First-principles data

Crystal, Symmetry, Case, Method, Result
Ru7Rh3, P-6m2, +4.5% shear strain between [1-100] and [0001], PBEsol, average nearest-neighbor distance 2.587 Å; smallest first-neighbour distance of ruthenium 2.571 Å; distance from Ru to its farthest first-shell neighbor 2.703 Å
LiCuCl2, R-3m, at 12 GPa, HSE06, theoretical lowest direct bandgap 4.872 eV